Computed values

Formula, System, Method, Remark, Result
gas-phase reaction NiHCl → Ni + HCl, -, r2SCAN-D4//PBE0-D3(BJ), not checked against measurements; a ground state's spin is unsure; the program warned about an electronic state, reaction enthalpy at 298 K 206.3 kJ/mol
ligand-exchange pathway from CuCl + AlH3 to CuH + AlH2Cl in the gas phase, -, PBE0-D3(BJ)//ωB97X-D3(BJ), not checked against measurements, reaction enthalpy at 298 K -45.1 kJ/mol
ligand-exchange pathway from NbF5 + SiH2Cl2 to NbHF4 + SiHCl2F in the gas phase, -, r2SCAN-D4//ωB97X-D3(BJ), not checked against measurements, reaction enthalpy at 298 K 26.2 kJ/mol
the gas-phase reaction BiH2Me → BiH + CH4, -, CCSD(T)//PBE0-D3(BJ), not checked against measurements; spin-orbit coupling is treated only roughly, reaction enthalpy at 298 K -29.0 kJ/mol
gas-phase reaction Ir(MeCp)(chd) + HF → IrF(chd) + MeCpH, "chd: 1,3-cyclohexadiene", r2SCAN-D4//PBE0-D3(BJ), not checked against measurements, reaction enthalpy at 298 K 154.8 kJ/mol
gas-phase reaction SiH3(OMe) → SiH2 + MeOH, -, ωB97M(2)//PBE0-D3(BJ), not checked against measurements, reaction enthalpy at 298 K 314.3 kJ/mol
the gas-phase reaction SiH3Ph → SiH2 + C6H6, -, r2SCAN-D4//PBE0-D3(BJ), not checked against measurements, reaction enthalpy at 298 K 242.4 kJ/mol
the gas-phase reaction Sn(NMe2)4 + H2O → Sn(NMe2)3(OH) + HNMe2, -, PBE0-D3(BJ), not checked against measurements, reaction enthalpy at 298 K -23.0 kJ/mol; reaction entropy at 298 K and 1 bar 51 J/(mol K)
gas-phase reaction Ga(NiPr2)3 → GaH(NiPr2)2 + iPrN=CMe2, -, r2SCAN-D4//PBE0-D3(BJ), not checked against measurements, reaction enthalpy at 298 K 75.5 kJ/mol
gas-phase reaction Cu(Me-amd)2 + H2O → Cu(OH)(Me-amd) + HMe-amd, "Me-amd: N,N'-dimethylacetamidinato", ωB97M(2)//PBE0-D3(BJ), not checked against measurements, reaction enthalpy at 298 K 54.4 kJ/mol
gas-phase oxidative addition Rh(EtCp) + NH3 → RhH(EtCp)(NH2), -, ωB97M-V//ωB97X-D3(BJ), this method missed its lab check on transition metals' reaction enthalpies, reaction enthalpy at 298 K -110.9 kJ/mol; Gibbs energy of reaction at 100 °C and 1 bar -47.3 kJ/mol; Gibbs energy of reaction at 200 °C and 1 bar -30.2 kJ/mol; Gibbs energy of reaction at 300 °C and 1 bar -13.2 kJ/mol; Gibbs energy of reaction at 400 °C and 1 bar 3.6 kJ/mol
gas-phase reaction MoBr4 + SiH4 → MoHBr3 + SiH3Br, -, ωB97M(2)//PBE0-D3(BJ), not checked against measurements, reaction enthalpy at 298 K 44.5 kJ/mol
the gas-phase oxidative addition IrH(CO)3 + HCl → IrH2Cl(CO)3, -, PBE0-D3(BJ)//ωB97X-D3(BJ), the same calculation in ωB97M-V missed its lab check on transition metals' reaction enthalpies, reaction enthalpy at 298 K -81.2 kJ/mol
gas-phase oxidative addition of CH3CH2I to PtCl2(CO)2 to form Pt(C2H5)Cl2I(CO)2, -, r2SCAN-D4//ωB97X-D3(BJ), the same calculation in ωB97M-V missed its lab check on transition metals' reaction enthalpies, reaction enthalpy at 298 K 51.2 kJ/mol
the gas-phase reaction SiHBr3 → SiBr2 + HBr, -, r2SCAN+rVV10//PBE0-D3(BJ), not checked against measurements, reaction enthalpy at 298 K 230.0 kJ/mol
gas-phase reaction SiI3N(CH3)2 → CH3NCH2 + SiHI3, -, optB88-vdW//PBE0-D3(BJ), not checked against measurements, reaction enthalpy at 298 K 150.9 kJ/mol
gas-phase reaction SiH3F → SiH2F + H, -, ωB97M(2)//PBE0-D3(BJ), not checked against measurements, reaction enthalpy at 298 K 395.0 kJ/mol
the gas-phase reaction CH2CCO → CH2C + CO, -, ωB97M-V//PBE0-D3(BJ), not checked against measurements, reaction enthalpy at 298 K 160.9 kJ/mol
homogeneous gas reaction MoOF4 + SiH3 → MoOF3 + SiH3F (abstraction route), -, ωB97M-V//ωB97X-D3(BJ), this method missed its lab check on transition metals' reaction enthalpies, reaction enthalpy at 298 K -215.0 kJ/mol; Gibbs energy of reaction at 100 °C and 1 bar -227.7 kJ/mol; Gibbs energy of reaction at 200 °C and 1 bar -230.5 kJ/mol; Gibbs energy of reaction at 300 °C and 1 bar -233.2 kJ/mol; Gibbs energy of reaction at 400 °C and 1 bar -235.7 kJ/mol
the gas-phase reaction Mo((CH3)3CN)2Cl2 → Mo((CH3)3CN)2Cl + Cl, -, CCSD(T)//PBE0-D3(BJ), not checked against measurements, reaction enthalpy at 298 K 402.0 kJ/mol
the gas-phase reaction Al(Me-amd)(CH3)2 → Al(CH3)3 + CH3NCNCH3, "Me-amd: N,N'-dimethylacetamidinate", RPBE//PBE0-D3(BJ), not checked against measurements, reaction enthalpy at 298 K 195.4 kJ/mol
the gas-phase ligand exchange AlF3 + BH3 → AlHF2 + BH2F, -, r2SCAN-D4//ωB97X-D3(BJ), not checked against measurements, reaction enthalpy at 298 K 17.1 kJ/mol
gas-phase reaction MoCpMe(CO)3 + NH3 → MoMe(NH2)(CO)3 + CpH, -, ωB97M-V//PBE0-D3(BJ), not checked against measurements, reaction enthalpy at 298 K 213.0 kJ/mol; Gibbs energy of reaction at 298 K and 1 bar 199 kJ/mol; Gibbs energy of reaction at 500 K and 1 bar 189 kJ/mol; Gibbs energy of reaction at 700 K and 1 bar 178 kJ/mol
ligand-exchange pathway from Ti(CH3)Cl3 + BH3 to TiHCl3 + BH2CH3 in the gas phase, -, r2SCAN-D4//ωB97X-D3(BJ), not checked against measurements, reaction enthalpy at 298 K 7.6 kJ/mol
gas-phase reaction SiI3CH3 → SiI2CH3 + I, -, r2SCAN+rVV10//PBE0-D3(BJ), -, reaction enthalpy at 298 K 280.6 kJ/mol
the gas-phase ligand exchange TiBr4 + AlI3 → TiBr3I + AlBrI2, -, CCSD(T)//ωB97X-D3(BJ), not checked against measurements, reaction enthalpy at 298 K -2.0 kJ/mol
gas-phase reaction GeMe3(vinyl) → GeHMe3 + C2H2, -, r2SCAN-D4//PBE0-D3(BJ), not checked against measurements, reaction enthalpy at 298 K 176.1 kJ/mol
gas-phase reaction Co(Me-amd)2 → Co + CH3NC(CH3)N(CH3)N(CH3)C(CH3)NCH3, "Me-amd: N,N'-dimethylacetamidinate", ωB97M-V//PBE0-D3(BJ), not checked against measurements; a ground state's spin is unsure, reaction enthalpy at 298 K 419.1 kJ/mol
gas-phase reaction Pt(MeCp)(CH3)3 → Pt(CH3)2 + cyclo[C(CH3)CHCH(CH3)CHCH], -, PBE0-D3(BJ), not checked against measurements, reaction enthalpy at 298 K 142.6 kJ/mol; reaction entropy at 298 K and 1 bar 184 J/(mol K)
gas-phase reaction AsEt3 + H2O → AsEt2(OH) + C2H6, -, r2SCAN-D4//PBE0-D3(BJ), not checked against measurements, reaction enthalpy at 298 K -29.6 kJ/mol
gas-phase reaction Lu(OEt)3 → LuH(OEt)2 + MeCHO, -, ωB97M(2)//PBE0-D3(BJ), not checked against measurements, reaction enthalpy at 298 K 228.1 kJ/mol
gas-phase reaction BiH2(NiPr2) → BiH + HNiPr2, -, PBE0-D3(BJ), not checked against measurements; spin-orbit coupling is treated only roughly, reaction enthalpy at 298 K -30.3 kJ/mol; reaction entropy at 298 K and 1 bar 147 J/(mol K)